[GGA-PBE] CoNiAs2 (Pnnm): density of states N(E) averaged over approximately E_F ± 0.4 eV = 0.664 states/eV per atom
[GGA-PBE] Ta₃WMo₂ (Amm2, No. 38), Ag_{Mo} defect (14-fold site), 12.5% Ag-doped: density of states N(E) averaged over approximately E_F ± 0.4 eV = 0.762 states/eV per atom
[r2SCAN meta-GGA] TiMoSi (Ima2, No. 46), Ga_{Si} defect, 1 in every 8 substituted: density of states N(E) averaged over approximately E_F ± 0.4 eV = 0.702 states/eV per atom
[GGA-PBEsol] TiNbSi₄ (F222, No. 22), Zr_{Nb} defect, 1 in every 6 substituted: density of states N(E) averaged over approximately E_F ± 0.4 eV = 0.270 states/eV per atom
[WC] Pd (palladium) (Im3̄m, No. 229): density of states N(E) averaged over approximately E_F ± 0.4 eV = 1.294 states/eV per atom
[r2SCAN meta-GGA] Hf₅C₂N₃ (C2/m, No. 12), P_{N} defect (site 2 of 2), 1 in every 9 substituted: density of states N(E) averaged over approximately E_F ± 0.4 eV = 0.234 states/eV per atom
[GGA-PBE] stannite copper manganese tin sulfide (I4̄2m, No. 121), Pd_{Cu} defect, 25% Pd-doped: density of states N(E) averaged over approximately E_F ± 0.4 eV = 0.325 states/eV per atom, spin polarisation in the vicinity of the Fermi level = 34.86 %, total magnetization of the cell = 8.324 Bohr magnetons, maximum site-projected spin moment = 3.691 Bohr magnetons
[GGA-PBE] CsHg2 (Fd-3m), Ba substituting for Cs, 1 in 8 (remark: doubtful): density of states N(E) averaged over approximately E_F ± 0.4 eV = 0.728 states/eV per atom
[GGA-PBEsol] B4N3As (Pmm2), Ge substituting for B (next to 4 N), 25% Ge: density of states N(E) averaged over approximately E_F ± 0.4 eV = 0.114 states/eV per atom
[GGA-PBE] C40 tantalum digermanide: density of states N(E) averaged over approximately E_F ± 0.4 eV = 0.325 states/eV per atom
[DFT-LDA] Nb₂WCN₂ (P3m1, No. 156), Se_{C} defect, 1 in every 4 substituted: density of states N(E) averaged over approximately E_F ± 0.4 eV = 0.197 states/eV per atom
[r2SCAN meta-GGA] Au2BrI (Amm2), Se substituting for Br, 1 in 8: density of states N(E) averaged over approximately E_F ± 0.4 eV = 0.206 states/eV per atom
[MS2] MoN (molybdenum mononitride) (P6₃/mmc, No. 194), O_{N} defect, 1 in every 16 substituted: density of states N(E) averaged over approximately E_F ± 0.4 eV = 0.439 states/eV per atom
[DFT-LDA] TaGaP (P6̄2m, No. 189): density of states N(E) averaged over approximately E_F ± 0.4 eV = 0.482 states/eV per atom
[GGA-PBEsol] SnGe3 (P63mc), neutral Ge vacancy (next to 3 Ge and 1 Sn), 32-atom cell: density of states N(E) averaged over approximately E_F ± 0.4 eV = 0.240 states/eV per atom
[r2SCAN meta-GGA] TaMoS₃Se (P3m1, No. 156), neutral V_{S} defect (site 2 of 3), 24-atom simulation cell: density of states N(E) averaged over approximately E_F ± 0.4 eV = 0.391 states/eV per atom